Simulation summary

formula  space group  theory  density of electronic states g(E) within roughly 0.2 eV on either side of the Fermi level [states/eV per atom]
PbCdO2  P4/mmm, no. 123  LDA  0.099